Relaxed structures from a DFT study of the As vacancy at the perfect screw dislocation in GaAs (F-43m)

They can include metastable forms and reference structures, such as a clean host or a free molecule. Learned potentials proposed many of the starting structures, and made any amorphous part.

The defect in the dipole's cell (As287Ga288, charge +1), relaxed in r2SCAN:
575
Lattice="21.2493 -19.6576 2.0034 20.655 19.6576 -2.0062 0 0 16.0337" pbc="T T T"
Ga 30.116 10.257 -0.981
As 27.777 9.51 -0.768
Ga 13.836 6.895 -0.671
As 13.84 9.349 -0.738
As 25.453 6.263 -0.599
Ga 16.155 10.182 -0.595
Ga 23.126 10.266 -0.575
As 16.152 12.635 -0.556
Ga 25.434 13.562 -0.596
As 18.51 6.129 -0.504
Ga 20.816 6.977 -0.496
As 20.812 9.427 -0.532
As 23.119 12.719 -0.51
Ga 18.462 13.478 -0.474
Ga 18.531 3.681 -0.362
As 18.437 15.929 -0.324
Ga 20.737 16.781 -0.296
Ga 16.427 0.387 -0.037
Ga 40.724 0.395 0.032
As 20.652 19.228 -0.022
Ga 5.789 0.479 0.118
As 25.688 -3.666 0.381
Ga 14.126 -2.949 0.39
As 5.687 2.919 0.392
Ga 35.977 3.601 0.425
Ga 27.982 -2.836 0.515
As 33.658 2.732 0.58
Ga 8.001 3.691 0.627
As 11.859 -3.874 0.697
As 8.009 6.158 0.743
Ga 11.819 -6.288 0.774
As 30.398 -6.94 0.865
Ga 31.311 6.982 0.882
As 10.336 9.4 0.995
As 31.302 9.433 0.971
As 9.466 -6.951 1.116
Ga 10.328 6.938 1.072
Ga 32.728 -6.178 1.177
As 32.715 -3.721 1.201
Ga 29.03 3.898 1.202
As 28.954 6.304 1.174
Ga 12.663 10.191 1.219
As 12.725 2.786 1.336
Ga 26.62 10.29 1.29
Ga 26.429 0.751 1.395
As 15.016 6.094 1.377
Ga 24.297 7.012 1.444
As 17.323 9.383 1.427
As 24.299 9.463 1.419
As 26.62 12.748 1.363
Ga 14.975 13.463 1.43
Ga 7.044 -2.767 1.529
As 26.662 3.112 1.497
Ga 15.025 3.639 1.523
As 21.987 6.173 1.521
Ga 17.327 6.93 1.475
Ga 19.635 10.223 1.473
As 19.625 12.675 1.525
Ga 21.935 13.515 1.519
As 4.744 -3.639 1.584
Ga 35.027 -2.915 1.571
Ga 21.993 3.726 1.647
As 10.714 -0.566 1.665
As 19.704 2.858 1.681
As 21.9 15.966 1.678
As 34.835 -0.489 1.946
Ga 12.945 0.372 1.924
As 17.503 -0.45 2.034
As 24.408 -0.375 2.024
Ga 2.275 0.433 2.009
Ga 19.788 0.416 1.983
Ga 37.171 0.351 2.012
As 6.961 -0.333 2.1
Ga 30.679 0.717 2.164
As 20.001 -16.812 2.299
Ga 22.304 -15.961 2.314
As 22.231 -3.674 2.317
Ga 17.574 -2.9 2.286
Ga 24.547 -2.846 2.334
As 15.275 -3.747 2.411
As 37.143 2.798 2.389
Ga 4.529 3.723 2.414
As 22.28 -13.506 2.452
Ga 17.627 -12.747 2.492
Ga 24.591 -12.674 2.527
As 17.624 -10.284 2.547
Ga 19.937 -9.445 2.5
As 19.933 -6.982 2.454
Ga 15.286 -6.201 2.545
Ga 22.244 -6.141 2.462
As 15.31 -13.586 2.583
As 24.588 -10.214 2.56
As 26.902 -6.92 2.625
As 29.26 -3.58 2.644
Ga 10.614 -2.911 2.617
Ga 26.902 -9.383 2.697
As 9.174 3.011 2.729
Ga 32.483 3.655 2.725
Ga 12.979 -9.466 2.757
As 12.976 -7.019 2.775
Ga 29.224 -6.105 2.817
As 32.481 6.113 2.815
Ga 30.12 10.245 3.034
Ga 9.076 0.607 3.074
As 30.135 2.921 3.109
As 11.522 6.108 3.143
As 33.908 -7.013 3.209
Ga 8.294 -6.096 3.188
Ga 31.627 -2.824 3.183
Ga 11.521 3.641 3.235
Ga 13.838 6.923 3.337
Ga 27.803 6.997 3.26
As 13.83 9.383 3.267
As 27.791 9.455 3.26
As 8.318 -3.627 3.364
As 25.478 6.187 3.441
Ga 16.149 10.199 3.411
Ga 23.119 10.257 3.438
As 16.14 12.653 3.446
Ga 25.427 13.552 3.405
As 18.499 6.119 3.503
Ga 20.807 6.967 3.518
As 20.806 9.419 3.476
As 23.114 12.71 3.497
Ga 18.452 13.49 3.534
As 36.203 -3.745 3.569
Ga 3.544 -2.835 3.647
As 16.214 2.813 3.587
Ga 18.519 3.667 3.649
Ga 25.452 3.735 3.555
Ga 38.506 -2.904 3.693
As 23.16 2.912 3.683
As 18.421 15.942 3.681
Ga 20.722 16.79 3.713
As 31.334 -0.584 4.001
As 38.42 -0.457 3.955
As 3.386 -0.397 3.992
As 20.97 -0.424 4.004
Ga 16.259 0.376 3.974
Ga 40.718 0.394 4.006
Ga 23.226 0.486 3.972
As 20.631 19.237 3.989
As 13.936 -0.482 4.075
Ga 33.641 0.295 4.088
Ga 5.653 0.435 4.079
As 23.475 -16.777 4.293
Ga 18.803 -16.012 4.331
As 18.743 -3.727 4.304
Ga 21.04 -2.875 4.282
Ga 14.079 -2.926 4.396
As 5.708 2.903 4.401
As 18.791 -13.553 4.477
As 25.76 -13.48 4.537
Ga 21.105 -12.71 4.464
As 21.1 -10.249 4.508
Ga 23.416 -9.421 4.55
As 16.456 -7.022 4.534
As 23.403 -6.955 4.498
Ga 18.763 -6.184 4.451
As 25.704 -3.652 4.452
Ga 35.938 3.599 4.458
Ga 14.154 -12.764 4.636
Ga 16.46 -9.478 4.568
Ga 25.724 -6.155 4.601
As 33.622 2.75 4.642
Ga 28.074 -12.664 4.71
As 14.149 -10.311 4.71
As 28.079 -10.209 4.721
As 11.746 -3.662 4.683
Ga 28.105 -3.362 4.708
Ga 7.995 3.828 4.688
Ga 11.762 -6.147 4.775
As 7.987 6.251 4.767
Ga 30.406 -9.426 4.948
As 30.418 -6.965 4.874
Ga 31.293 6.91 4.899
As 10.34 9.412 5.006
As 31.287 9.378 4.977
As 9.454 -6.949 5.134
Ga 10.333 6.953 5.077
Ga 32.759 -6.208 5.198
As 32.758 -3.784 5.226
As 28.98 6.071 5.193
Ga 12.664 10.2 5.246
Ga 29.052 3.574 5.319
Ga 26.609 10.285 5.285
As 12.717 2.734 5.373
As 15.008 6.076 5.379
Ga 24.296 6.99 5.448
As 17.319 9.379 5.427
As 24.296 9.445 5.422
As 26.603 12.737 5.368
Ga 7.061 -2.81 5.502
As 26.695 2.824 5.516
Ga 15.021 3.612 5.537
As 21.983 6.163 5.529
Ga 17.32 6.923 5.482
Ga 19.632 10.224 5.478
As 19.627 12.678 5.525
Ga 14.981 13.463 5.45
Ga 21.939 13.522 5.522
As 4.747 -3.655 5.583
Ga 35.045 -2.921 5.585
Ga 9.039 0.553 5.678
As 19.7 2.853 5.686
Ga 21.993 3.716 5.68
As 21.91 15.976 5.677
As 17.499 -0.463 5.974
As 34.996 -0.489 5.973
As 6.832 -0.391 6.029
As 24.34 -0.445 6.019
Ga 2.27 0.435 6.048
Ga 19.775 0.407 5.951
Ga 37.269 0.354 6.001
Ga 12.847 0.329 6.137
As 19.99 -16.816 6.298
Ga 22.295 -15.971 6.313
As 22.193 -3.706 6.327
Ga 17.559 -2.911 6.279
Ga 26.5 0.532 6.313
As 15.262 -3.764 6.39
Ga 24.497 -2.893 6.418
As 37.164 2.798 6.39
Ga 4.525 3.72 6.394
As 22.279 -13.515 6.456
Ga 17.614 -12.753 6.506
Ga 24.591 -12.68 6.535
Ga 19.927 -9.455 6.514
As 19.917 -6.996 6.468
Ga 15.275 -6.219 6.539
Ga 22.225 -6.165 6.483
As 15.299 -13.591 6.609
As 17.615 -10.291 6.561
As 24.585 -10.224 6.57
As 26.912 -6.956 6.646
Ga 12.96 -9.493 6.732
Ga 26.906 -9.417 6.702
As 12.958 -7.035 6.72
As 9.169 2.865 6.661
As 29.336 -3.755 6.784
Ga 10.61 -3.016 6.828
Ga 32.437 3.602 6.794
Ga 29.261 -6.217 6.864
As 32.46 6.079 6.85
Ga 30.109 10.224 7.032
As 10.696 -0.591 7.088
As 31.702 -0.45 7.11
As 11.505 6.101 7.147
Ga 8.27 -6.109 7.205
Ga 31.686 -2.846 7.208
Ga 11.476 3.639 7.209
Ga 27.799 6.979 7.205
As 27.782 9.436 7.233
As 33.912 -7.004 7.251
Ga 13.834 6.894 7.34
As 13.839 9.348 7.267
As 8.273 -3.653 7.401
As 30.139 2.793 7.356
As 25.486 6.14 7.417
Ga 16.153 10.184 7.418
Ga 23.122 10.262 7.437
Ga 25.429 13.563 7.412
As 18.505 6.127 7.509
Ga 20.811 6.974 7.523
As 20.808 9.425 7.481
As 16.153 12.637 7.452
As 23.115 12.718 7.502
Ga 18.46 13.482 7.54
As 36.21 -3.745 7.592
Ga 3.558 -2.824 7.646
As 16.235 2.815 7.601
Ga 25.496 3.68 7.58
Ga 38.508 -2.901 7.714
As 23.175 2.874 7.687
Ga 18.527 3.677 7.657
As 18.44 15.934 7.685
Ga 20.738 16.788 7.716
As 38.426 -0.454 7.988
As 3.482 -0.382 8.002
As 20.896 -0.434 8.01
As 27.876 -0.446 8.044
Ga 16.423 0.381 7.973
Ga 23.169 0.433 8
Ga 40.712 0.398 8.026
As 20.653 19.236 7.976
As 14.185 -0.506 8.06
Ga 33.765 0.28 8.069
Ga 5.786 0.479 8.132
As 23.467 -16.773 8.301
Ga 18.811 -16.005 8.336
As 18.713 -3.729 8.311
Ga 21.01 -2.883 8.291
Ga 14.12 -2.956 8.403
As 5.684 2.918 8.407
As 18.797 -13.55 8.483
As 25.761 -13.482 8.548
Ga 21.107 -12.712 8.468
As 21.099 -10.256 8.515
As 16.435 -7.021 8.544
As 23.4 -6.97 8.506
Ga 18.744 -6.186 8.46
As 25.679 -3.701 8.459
Ga 35.979 3.615 8.458
Ga 16.442 -9.48 8.578
Ga 23.411 -9.426 8.559
Ga 25.716 -6.159 8.605
Ga 27.984 -2.884 8.573
Ga 30.096 0.494 8.554
Ga 8 3.687 8.645
Ga 14.126 -12.758 8.653
As 14.122 -10.292 8.72
As 11.853 -3.886 8.711
As 33.687 2.743 8.653
Ga 28.068 -12.648 8.756
As 28.079 -10.199 8.752
Ga 11.811 -6.302 8.788
As 8.008 6.152 8.763
As 30.437 -6.993 8.923
Ga 31.296 6.959 8.906
Ga 30.418 -9.45 8.981
As 10.343 9.382 9.028
As 31.294 9.416 8.99
As 9.46 -6.977 9.129
Ga 10.33 6.924 9.097
Ga 32.751 -6.167 9.231
As 28.946 6.258 9.211
Ga 12.675 10.158 9.238
As 32.749 -3.701 9.302
Ga 28.974 3.836 9.271
Ga 26.618 10.282 9.274
As 12.723 2.784 9.353
As 15.015 6.09 9.389
Ga 24.306 6.981 9.433
As 17.322 9.381 9.439
As 24.302 9.441 9.412
As 26.618 12.742 9.361
Ga 7.041 -2.768 9.543
Ga 15.025 3.634 9.537
As 21.989 6.157 9.527
Ga 17.326 6.927 9.489
Ga 19.633 10.223 9.486
As 19.625 12.676 9.537
Ga 14.996 13.437 9.456
Ga 21.934 13.52 9.529
As 4.74 -3.637 9.595
Ga 35.066 -2.932 9.62
As 26.681 2.895 9.586
As 10.714 -0.569 9.681
As 19.703 2.852 9.693
Ga 22.001 3.707 9.673
As 21.901 15.971 9.691
Ga 12.947 0.37 9.94
As 17.488 -0.455 10.049
As 35.01 -0.489 10.001
As 24.34 -0.405 10.021
Ga 2.276 0.437 10.017
Ga 19.768 0.409 10.003
Ga 26.61 0.433 9.953
Ga 37.291 0.378 10.043
As 6.957 -0.335 10.114
As 20 -16.809 10.304
Ga 22.302 -15.96 10.324
As 22.185 -3.701 10.327
Ga 17.562 -2.906 10.303
As 15.266 -3.753 10.427
Ga 24.478 -2.846 10.382
As 37.19 2.82 10.402
Ga 4.53 3.725 10.428
As 22.28 -13.505 10.466
Ga 17.627 -12.744 10.511
Ga 24.591 -12.674 10.543
Ga 19.93 -9.451 10.517
As 19.917 -6.993 10.47
Ga 22.225 -6.157 10.481
As 15.315 -13.578 10.608
As 17.619 -10.285 10.564
As 24.591 -10.214 10.577
Ga 15.278 -6.207 10.561
Ga 10.614 -2.914 10.631
Ga 26.905 -9.379 10.715
As 26.913 -6.921 10.651
As 29.277 -3.636 10.674
As 9.174 3.008 10.746
Ga 32.507 3.671 10.742
Ga 12.969 -9.475 10.773
As 12.969 -7.026 10.79
Ga 29.243 -6.111 10.834
As 32.484 6.13 10.847
Ga 29.985 0.67 11.035
Ga 30.119 10.262 11.042
Ga 9.074 0.603 11.089
As 33.937 -7.055 11.229
Ga 8.292 -6.1 11.196
As 11.523 6.102 11.168
Ga 27.771 7.061 11.241
Ga 31.613 -2.912 11.324
As 30.14 3.077 11.261
Ga 11.521 3.636 11.256
As 13.84 9.36 11.288
As 27.78 9.501 11.259
As 8.317 -3.63 11.376
As 25.468 6.2 11.438
Ga 13.843 6.906 11.357
Ga 16.156 10.184 11.433
Ga 23.121 10.258 11.431
Ga 25.429 13.552 11.41
Ga 25.469 3.748 11.546
As 18.5 6.117 11.516
Ga 20.81 6.965 11.523
As 20.808 9.417 11.484
As 16.154 12.636 11.473
As 23.115 12.711 11.501
As 36.245 -3.771 11.597
As 16.214 2.814 11.604
Ga 18.463 13.482 11.555
Ga 38.539 -2.908 11.718
Ga 3.545 -2.831 11.66
As 23.173 2.898 11.693
Ga 18.52 3.665 11.661
As 18.437 15.934 11.707
Ga 20.735 16.789 11.736
As 38.497 -0.457 11.985
As 3.382 -0.393 12.006
As 20.948 -0.424 12.021
As 27.9 -0.336 11.95
Ga 16.261 0.377 11.995
Ga 40.776 0.4 12.031
Ga 23.211 0.455 11.985
As 20.648 19.236 12.025
As 13.938 -0.48 12.094
Ga 5.65 0.437 12.093
Ga 33.956 0.375 12.072
As 31.713 -0.568 12.245
As 23.476 -16.773 12.306
Ga 18.838 -15.995 12.347
As 18.73 -3.727 12.322
Ga 21.022 -2.873 12.295
As 25.696 -3.644 12.43
Ga 14.082 -2.923 12.414
As 5.706 2.905 12.417
As 18.807 -13.539 12.492
Ga 21.116 -12.7 12.48
As 21.105 -10.242 12.523
As 23.409 -6.948 12.508
Ga 18.759 -6.182 12.468
Ga 28.001 -2.778 12.513
Ga 36.011 3.64 12.465
As 25.759 -13.479 12.554
Ga 16.461 -9.472 12.584
Ga 23.418 -9.409 12.564
As 16.453 -7.018 12.551
Ga 25.721 -6.109 12.602
As 33.706 2.796 12.635
Ga 14.157 -12.749 12.654
Ga 28.073 -12.665 12.727
As 14.151 -10.299 12.728
As 28.077 -10.211 12.739
As 11.748 -3.657 12.699
Ga 7.994 3.827 12.704
Ga 11.764 -6.14 12.79
As 7.986 6.249 12.785
As 30.414 -6.97 12.896
Ga 31.298 6.974 12.905
Ga 30.402 -9.43 12.972
As 10.335 9.415 13.029
As 31.296 9.428 12.993
As 9.455 -6.935 13.147
Ga 10.329 6.954 13.099
Ga 32.772 -6.299 13.213
As 28.946 6.269 13.212
As 32.812 -3.881 13.262
Ga 28.924 3.841 13.258
Ga 12.671 10.168 13.266
Ga 26.604 10.313 13.295
As 12.72 2.735 13.393
As 15.013 6.074 13.403
Ga 24.281 7.032 13.433
As 17.327 9.374 13.45
As 24.29 9.476 13.425
As 26.602 12.758 13.382
Ga 7.062 -2.809 13.516
As 21.982 6.171 13.538
Ga 17.326 6.919 13.5
Ga 19.64 10.219 13.493
As 19.635 12.673 13.546
Ga 14.985 13.444 13.47
Ga 21.947 13.515 13.538
As 4.748 -3.654 13.594
Ga 35.088 -2.961 13.605
As 26.638 2.966 13.566
Ga 15.025 3.612 13.558
Ga 9.039 0.553 13.694
As 19.702 2.859 13.701
Ga 21.994 3.721 13.668
As 21.917 15.97 13.698
Ga 26.674 0.524 13.845
As 17.505 -0.456 14.001
As 35.154 -0.512 13.963
As 6.83 -0.39 14.045
As 24.403 -0.371 14.012
Ga 19.782 0.414 13.972
Ga 37.397 0.373 14.039
Ga 2.283 0.435 14.075
Ga 12.85 0.331 14.157
As 20.014 -16.809 14.316
Ga 22.312 -15.962 14.333
As 22.203 -3.683 14.333
Ga 17.567 -2.903 14.301
As 15.269 -3.754 14.411
Ga 24.494 -2.819 14.357
As 37.201 2.81 14.404
Ga 4.528 3.724 14.413
As 22.288 -13.506 14.474
Ga 17.639 -12.73 14.521
Ga 19.939 -9.439 14.528
As 19.928 -6.981 14.483
Ga 22.236 -6.142 14.486
As 15.327 -13.559 14.623
Ga 24.597 -12.67 14.553
As 17.628 -10.273 14.577
As 24.588 -10.213 14.584
As 26.901 -6.936 14.641
Ga 15.284 -6.206 14.557
As 29.219 -3.651 14.65
Ga 12.972 -9.465 14.747
Ga 26.905 -9.398 14.713
As 12.967 -7.013 14.738
As 9.169 2.866 14.678
Ga 32.493 3.673 14.741
Ga 29.218 -6.119 14.825
Ga 10.614 -3.01 14.846
As 31.688 -0.596 14.765
As 32.478 6.134 14.845
Ga 31.57 -3.017 15.138
As 10.698 -0.587 15.106
Ga 8.273 -6.097 15.22
As 30.122 3.034 15.181
Ga 11.476 3.64 15.227
As 11.507 6.102 15.164
Ga 27.771 7.078 15.237
As 33.923 -7.045 15.27
As 8.276 -3.644 15.418
Ga 25.438 3.836 15.518
As 36.221 -3.763 15.621
As 16.239 2.82 15.622
Ga 38.518 -2.909 15.734
Ga 3.564 -2.828 15.665
As 23.17 2.918 15.697
As 27.841 -0.392 15.919
Ga 33.815 0.31 15.879
Ga 30.014 0.717 15.871
As 38.442 -0.465 16.048
As 3.488 -0.386 16.028
As 20.938 -0.412 16.031
Ga 23.216 0.469 15.961
As 14.189 -0.5 16.081
As 23.473 -16.771 16.324
As 18.737 -3.713 16.332
Ga 21.04 -2.863 16.305
Ga 18.843 -15.992 16.357
As 18.811 -13.538 16.5
Ga 21.119 -12.701 16.486
As 21.108 -10.243 16.531
As 23.409 -6.951 16.515
Ga 18.76 -6.171 16.477
As 25.762 -13.477 16.566
Ga 16.458 -9.463 16.594
Ga 23.419 -9.411 16.573
As 16.449 -7.006 16.562
Ga 25.722 -6.132 16.604
Ga 14.15 -12.729 16.661
As 14.136 -10.268 16.735
Ga 28.069 -12.641 16.771
As 28.073 -10.19 16.762
Ga 30.401 -9.413 16.986
